{"compound": "YScSi3Ge3", "space_group": "C2/m", "method": "BEEF-vdW", "remark": "doubtful: it includes the strain energy of another functional's geometry", "ΔE_mix vs. C2/m Y2Si3Ge3 and C2/m Sc2Si3Ge3 [meV/atom]": 15.22}